First-principles data

[ωB97X-D3(BJ)] the gas-phase ligand exchange IrF6 + BCl3 → IrClF5 + BCl2F: transition-state entropy at 298 K and 1 bar (relative to the separated reactants, quartet path, step 2 of 2) = -147.4 J/(mol K), zero-point contribution to the transition-state enthalpy (relative to the separated reactants, quartet path, step 2 of 2) = 1.6 kJ/mol
[r²SCAN + T-matrix and Boltzmann transport] diamond (carbon), Mo_{C} defect, neutral defect with 2 unpaired electrons, concentration 1 × 10²⁰ cm⁻³ (remark: this method missed its lab check; leaves out scattering by the defect's spin or reorientation): loss of lattice thermal conductivity (LTC) at 300 K = 80 %, added lattice thermal resistivity Δ(1/κ_L) at 300 K = 1.7 m K/kW
[DFT (r2SCAN)] interstitial O2 molecule in InGaZnO4 (amorphous, 270 K/ps cooling), charge -1, as a superoxide ion, with O bonded to Ga at 2.14 Å, In at 2.47 Å, and O bonded to In at 2.51 Å (remark: a learned potential made the glass): length of the O-O bond = 1.326 Å, highest local vibrational mode frequency of the defect (harmonic, frozen host) = 1166 1/cm, mean q_Bader of that O = -0.40 e
[a collision-limit estimate on ωB97M(2)//PBE0-D3(BJ)] gas-phase reaction Mo(vtms)(CO)5 → Mo(CO)5 + SiMe3(vinyl), vtms: vinyltrimethylsilane (remark: not checked against measurements): log₁₀ of the upper-bound high-pressure-limit rate coefficient in s⁻¹ at 200 °C = 4.6, log₁₀ of the upper-bound high-pressure-limit rate coefficient in s⁻¹ at 300 °C = 7.3, log₁₀ of the upper-bound high-pressure-limit rate coefficient in s⁻¹ at 400 °C = 9.1
[DFT-PBEsol] polar Pca2₁ phase of Hf0.5Zr0.5O2 with 6.25 cat.% La and compensating vacancies on 1.56% of O sites, in-plane cell vectors of the polar phase's (111) plane scaled by -3% biaxial strain, own orientation of lowest energy, one special quasi-random Hf15Zr15La2O63 cell (remark: not checked against measurements): shortest cell edge in the pseudocubic setting = 5.037 Å, second-longest pseudocubic lattice parameter = 5.077 Å, longest edge of the pseudocubic cell = 5.205 Å
[ωB97M-V/SMD//B3LYP-D4] Si-O bond breaking by acid hydrolysis (H3O⁺, aqueous) in the Si(OH)2F-OSiH3 cluster model of SiO2, no further explicit waters, etchant at 1 mol/L, associative path (remark: this method missed its lab check; the change with temperature is unreliable; with so few waters the separated reactants lie too high, so the etchant seems too reactive): Gibbs free energy barrier at 80 °C (largest rise from the reactants or any preceding minimum) = 89.6 kJ mol⁻¹, log10 k (Eyring, per bond, k in s⁻¹, 80 °C, 1 M etchant) = -0.4, Gibbs free energy barrier at 160 °C (largest rise from the reactants or any preceding minimum) = 100.0 kJ mol⁻¹, log10 k (Eyring, per bond, k in s⁻¹, 160 °C, 1 M etchant) = 0.9
[DLPNO-CCSD(T)/CBS//B3LYP-D4 plus ωB97M-V/SMD solvation] Si–C scission (cluster: SiF3-CH3, model for: low-k OSG, etchant: aq. NH2O⁻), explicit solvation by 3 further H2O, 1 mol dm⁻³ etchant, by an associative mechanism (remark: this method missed its lab check): free energy of the pre-reaction complex with respect to the isolated reactants at 25 °C = 32.0 kJ mol⁻¹, G(TS1) − G(separated reactants) for Si–O bond formation with H transfer at 25 °C = 36.3 kJ mol⁻¹, Gibbs energy change from the separated reactants to the first intermediate (adduct) at 25 °C = -54.5 kJ mol⁻¹, G(TS2) − G(separated reactants) for the Si–O bond-forming and H-transfer step at 25 °C = 82.0 kJ mol⁻¹, ΔG(IM2) relative to isolated reactants (adduct, T = 25 °C) = -12.4 kJ mol⁻¹, Gibbs energy of the third transition state relative to the separated reactants (Si-C breaks and H transfer, 25 °C) = 64.9 kJ/mol
[transition-state theory on ωB97M-V//r²SCAN+rVV10] α-cristobalite SiO2(101) with 4.9 single silanols per nm², reaction O-SiMe3* + N2O → O-SiMe2(OMe)* + N2 (oxidant's insertion; following O-H* + SiMe3(NMe2) → O-SiMe3* + HNMe2; the grafted Si is bonded to one O of the surface), 1.63 nm² cell (remark: not checked against measurements): log10(rate/s⁻¹) per free site from the gas at 1 Torr, 100 °C = -31.1, log10(rate/s⁻¹) per free site from the gas at 1 Torr, 200 °C = -24.1, log10(rate/s⁻¹) per free site from the gas at 1 Torr, 300 °C = -19.5, log10(rate/s⁻¹) per free site from the gas at 1 Torr, 400 °C = -16.2, log10 of the rate coefficient in s⁻¹ for crossing the barrier out of the adsorbed state at 100 °C = -24.9, log10 of the rate coefficient in s⁻¹ for crossing the barrier out of the adsorbed state at 200 °C = -17.1
[B3LYP-D4/C-PCM] the aqueous cleavage of the Ti-O bond of Ti(OH)3-OTi(OH)3 (a cluster model of TiO2) by HF2⁻, 3 further explicit waters, etchant at 1 mol/L, a path on which the metal first binds the new group (remark: this method missed its lab check; the metal has fewer neighbors than in many solids, so may react far more easily than its film; the metal may hold too few waters; ωB97M-V's barriers on metals are below measured ones; forms with a further bridge, which can be much lower, were left out): Gibbs free energy at 25 °C of the upper point relative to the lower point (points taken from the ωB97M-V barrier) = 38.0 kJ mol⁻¹
[r²SCAN on r²SCAN+rVV10 geometries] Pca2_1 Hf0.5Zr0.5O2 (001) slab in vacuum (3 cation layers), polarization along the c axis, alternating Hf/Zr layers, bare surfaces (remark: not checked against measurements; includes the effect of the field from its faces' net charge; it may have no barrier to the lower form; only metastable): surface excess energy per unit area relative to the parent crystal, averaged over both sides = 2.299 J m-2, energy with respect to the bulk monoclinic (P21/c) phase = 1320.4 meV per cation
[DFT-PBEsol] H-terminated Si(110) (apart from the reaction site), band of the torsion of SiH bonded to Si (mixed with the bend of H bonded to two Si; one mode per cell) at the reacting site after the step SiH2CH3* → SiH* + CH4(g) (at two bonded surface atoms (Si-SiH2CH3 and Si-H)), computational cell 1.3 nm² in area (remark: not checked against measurements; the product may have lower forms): IR intensity per cell from the dynamic dipole normal to the surface = 0.6 km/mol
[DFT (r2SCAN)] amorphous In-Ga-Zn-O (In:Ga:Zn = 2:1:1), O atom (bonded to 2 In and 2 Zn; 2.49 Å from the defect) at an O vacancy holding one H (charge -1; as H on metal; the missing O was bonded to 1 In, 1 Ga and 2 Zn; nearest metals In at 1.8 Å, Zn at 2.0 Å, Zn at 2.3 Å, Ga at 2.7 Å and Ga at 3.5 Å) (remark: not checked against measurements; a learned potential made the glass; it may ionize in a larger cell; metals trap two of the electrons, and in HSE06 such forms are almost never as stable as charge +1; without the cell's charged background, about 0.2 eV higher per unit of positive charge; with the core hole its sign may differ): O 1s BE shift (initial state only) vs. mean O BE of the defect-free film = 0.34 eV, O 1s binding energy shift in the initial-state approximation, relative to the same atom without the defect = 0.25 eV
[HSE06 ΔSCF] SiO2 on Si(001), Si atom (bonded to 3 O at 1.61 to 1.64 Å and 1 N at 1.71 Å; bonded to the added N; 3.2 Å into the amorphous SiO2 from the interface) at a Si dangling bond (backed by three O) with added NH2 (charge 0; 2.7 Å into the amorphous SiO2 from the interface) in a stack (remark: atoms' shifts narrowly missed their lab check; one small model of the interface; the frozen core made Si's shifts 12% too large in test molecules): Si 2p binding energy shift with respect to the same atom without the defect = 0.25 eV
[HSE06-D3(BJ) on r²SCAN+rVV10 geometries] bilayer of α-In2Se3-type In2S3 (fourfold side down) in AbBcA AcCbA stacking, sites labeled bottom to top, uppercase for anions and lowercase for cations (remark: not checked against measurements; a layer's own planes slip at some shifts, so it may keep its form only by symmetry): electrostatic potential of the top vacuum region relative to the bottom one = -3389.1 mV
[transition-state theory on HSE06-D3(BJ)//r²SCAN+rVV10] H/AlN(000-1), reaction Al(CH3)3(g) + H* → Al(CH3)2* + CH4(g) (exchange with a surface group; the molecule's C atom bonds to the surface group's H atom, and the rest of the molecule stays on the surface) at a surface N atom, 3/4 ML H, 1.00 nm² supercell (remark: not checked against measurements): log10(rate/s⁻¹) per free site from the gas at 1 Torr, 1100 °C = 3.1, log10(rate/s⁻¹) per free site from the gas at 1 Torr, 1350 °C = 2.6, log10(rate/s⁻¹) per free site from the gas at 1 Torr, 1600 °C = 2.3, log10 of the rate coefficient in s⁻¹ for crossing the barrier out of the adsorbed state at 1100 °C = 8.6, log10 of the rate coefficient in s⁻¹ for crossing the barrier out of the adsorbed state at 1350 °C = 9.3, log10 of the rate coefficient in s⁻¹ for crossing the barrier out of the adsorbed state at 1600 °C = 9.9
[PBE0-D3(BJ)/SMD//B3LYP-D4] the aqueous cleavage of the Si-Ge bond of SiHF2-GeH3 (a cluster model of SiGe) by HF, 3 further explicit waters, etchant at 1 mol/L, associative path (remark: this method missed its lab check): free energy of the pre-reaction complex with respect to the isolated reactants at 25 °C = 30.7 kJ mol⁻¹, Gibbs energy change from the separated reactants to the first intermediate (adduct) at 25 °C = 18.9 kJ mol⁻¹, G(TS2) − G(separated reactants) for the Si–Ge bond-breaking step at 25 °C = 67.0 kJ mol⁻¹, Gibbs free energy of the second intermediate (bond cleaved, new group on the central atom) relative to the separated reactants at 25 °C = 51.4 kJ mol⁻¹, TS3 Gibbs energy vs. free reactants (2 H transfers, 25 °C) = 58.5 kJ mol⁻¹, Gibbs free energy of the product complex relative to the separated reactants at 25 °C = -66.5 kJ mol⁻¹
[r²SCAN-D4/SMD//B3LYP-D4 with no outer waters] the aqueous conversion of [TiF3(OH)2]⁻ (trigonal bipyramidal, singlet) to [TiOF3(H2O)]⁻ (square pyramidal, singlet), balanced by liquid water (remark: not checked against measurements): standard Gibbs energy change (ΔG°, 25 °C) = 6.7 kJ mol⁻¹
[ωB97M-V//ωB97X-D3(BJ)] the gas-phase dissociation YCl2(NHMe)⁺ → YCl(NHMe) + Cl⁺ (remark: not checked against measurements): dissociation energy D_0 = 10.12 eV
[DFT (r2SCAN)] amorphous In-Ga-Zn-O (In:Ga:Zn = 1:3:6), Zn atom (neighbours O at 1.94, 1.94, 2.02 and 2.27 Å; nearest metal Ga at 3.01 Å; 4.87 Å from the defect) at an O vacancy (charge +1; the missing O was bonded to 1 Ga and 2 Zn; nearest metals Zn at 1.6 Å, Ga at 1.8 Å, Zn at 2.4 Å, Zn at 2.6 Å and Ga at 2.8 Å) (remark: a learned potential made the glass; this form is never the stable one in HSE06): atomic s spin population ρ_s in the PAW sphere = 0.002 electrons, p-electron spin moment of the atom within its PAW sphere = 0.002 electrons, atomic d spin population ρ_d within the PAW radius = 0.004 electrons
[ωB97M(2)//PBE0-D3(BJ)] the gas-phase reaction Ge(OiPr)4 + H2O → Ge(OH)(OiPr)3 + iPrOH (remark: not checked against measurements): enthalpy change of the reaction at 298 K = 8.9 kJ mol⁻¹
[ωB97M-V//ωB97X-D3(BJ)] the gas-phase dissociation AlCl2(OtBu)⁺ → AlCl2⁺ + OtBu (remark: not checked against measurements): dissociation energy D_0 = 3.08 eV
[HSE06 ΔSCF on r²SCAN+rVV10 geometries] InP(110) (clean surface), Hf atom (in Cl3Hf; bonded to 3 Cl, and to P of the surface) of the adsorbed product of the step HfCl4 → HfCl3* + Cl*, adsorbed at an areal density of 0.68/nm² (remark: not checked against measurements; the product may have lower forms; less sure, as electrons probably drifted into a level that the hole pulls down; less sure for a transition metal in a compound): Hf 4f7/2 binding energy shift relative to Hf bonded to 4 Cl in gas-phase HfCl4 = -2.10 eV
[transition-state theory on r²SCAN+rVV10] hydrogenated amorphous carbon (a-C:H) with 36% H (modelled as C96H54), one Xe atom, at one cell's bottleneck, in a ring of 21 C atoms, centred 1.62 Å from the nearest atom of the undisturbed glass, closest contact Xe to H 2.14 Å (remark: not checked against measurements; the glass is a bond-switching model; uncertain by an order of magnitude or more; a real film may be far more permeable): cell-specific log10 permeability (mol/(m s Pa), dilute gas, T = 25 °C) = -86.0, cell-specific log10 permeability (mol/(m s Pa), dilute gas, T = 200 °C) = -59.5, cell-specific log10 permeability (mol/(m s Pa), dilute gas, T = 400 °C) = -46.1
[RPBE ΔSCF on r²SCAN+rVV10 geometries] RuAl(110) (clean surface), surface Al atom (bonded to 6 Ru and Al, and to O of the adsorbate; 0.1 Å above the adsorbate-free surface's top heavy atom; one of 2 alike) beside intact adsorbed Si(OEt)4, adsorbed at an areal density of 1.00/nm² (remark: its lab check passed, but had no case like this; its calibration, in a metal, may not carry over; at best metastable, as a reacted form is lower): Al 2p3/2 BE (vs. E_F, one-point calibration to experiment) = 72.28 eV
[RPBE//r²SCAN+rVV10] Ir(111), with a quarter layer of O in fcc hollows (2×2), after adsorbing 11.8 Cl per nm², reaction HCl(g) → Cl(surface) + 1/2 H2(g), periodic surface cell, 1.02 nm² in area (remark: r2SCAN+rVV10 missed its lab check; a rebuilt layer, which a real surface needn't reach; r2SCAN+rVV10's magnetism here may be an artefact): mean differential reaction energy over the range from zero to this coverage = 0.39 eV
[DFT (r2SCAN)] amorphous In-Ga oxide (In:Ga = 1:1), O atom (bonded to 2 In and 1 Ga; 2.95 Å from the defect) at an O vacancy (charge 0; the missing O was bonded to 2 In and 1 Ga; nearest metals Ga at 1.5 Å, In at 1.7 Å, In at 2.7 Å, Ga at 3.1 Å and Ga at 3.2 Å) (remark: such values missed their lab check; a learned potential made the glass): C_Q(¹⁷O) = 5.36 MHz, electric-field-gradient (EFG) asymmetry η = 0.08
[optB88-vdW//rev-vdW-DF2] reaction CoCp(CO)2* → CoCp(CO)* + CO* on Si-terminated CoSi2(111) (remark: this method puts whole depositions too far uphill): reaction energy with each species adsorbed separately = -0.85 eV
[DLPNO-CCSD(T)/CBS//B3LYP-D4 plus ωB97M-V/SMD solvation] aqueous reaction between HF and SiCl(OH)2-Cl that breaks the Si–Cl bond, explicit solvation by 3 further H2O, 1 mol dm⁻³ etchant, by an associative mechanism (remark: this method missed its lab check; the change with temperature is unreliable): log10 k (Eyring, per bond, k in s⁻¹, 80 °C, 1 M etchant) = 3.4
[harmonic transition-state theory on rev-vdW-DF2] H loss from cyclo[C(CHCH3)CCHCHCH]* to the surface, giving cyclo[C(CHCH2)CCHCHCH]* + H*, on Ru(10-15) (remark: this method missed its lab check on barriers): log10 of the forward rate constant in s⁻¹ at 200 °C = 9.3, log10 of the forward rate constant in s⁻¹ at 300 °C = 9.9, log10 of the forward rate constant in s⁻¹ at 400 °C = 10.3, base-10 logarithm of the per-site reverse rate constant in s⁻¹ at 300 °C and unit coverages = 3.7
[rev-vdW-DF2] Al(CH3)3F/Mo(111) (remark: some starts fell apart, so it may be short-lived): d(C_ads–Mo_surf), shortest = 2.53 Å, d(H_ads–Mo_surf), shortest = 2.16 Å, d(F_ads–Mo_surf), shortest = 2.13 Å, r_max(Al–C), adsorbate-internal bonds = 2.03 Å, intra-adsorbate Al–F bond length = 1.83 Å
[transition-state theory on rev-vdW-DF2//r²SCAN+rVV10] amorphous Ta2O5 surface with an OH density of 4.7 nm⁻², reaction [C4H9O3P]H* + Hf(NMe2)4 → [C4H9O3P]Hf(NMe2)3* + HNMe2 (Hf(NMe2)4 = tetrakis(dimethylamido)hafnium) at a full inhibitor layer of butylphosphonic acid (bound by BuPO3H2 + OH* → PC4H10O3* + H2O; 4.7 per nm²), less one molecule per cell,, surface cell area 1.27 nm², p = 10 Pa (remark: not checked against measurements; one patch of a glass that a learned potential made; the reference layer relaxed to a lower form; the slab has a lower form; with estimated vibrations): log10 of the first-order rate constant for reaction of the adsorbed species, in s⁻¹, at 250 °C = 11.1, log10 of the reverse rate constant in s⁻¹ at 250 °C = 5.4, log10 of the reactive sticking coefficient at 250 °C = -2.1
[DFT (r2SCAN)] amorphous GaZnO_x (Ga/Zn = 2/1), Ga atom (bonded to 4 O; 3.31 Å from the defect) at an O vacancy holding one H (charge +1; as H on metal; the missing O was bonded to 2 Ga and 1 Zn; nearest metals Ga at 1.8 Å, Zn at 2.2 Å, Ga at 2.8 Å, Ga at 3.1 Å and Ga at 3.3 Å) (remark: such values missed their lab check; a learned potential made the glass): C_Q(⁷¹Ga) = -15.9 MHz, electric-field-gradient (EFG) asymmetry η = 0.29